- TlHf9TaO21 (space group P-1): HSE computed band gap 2.91 eV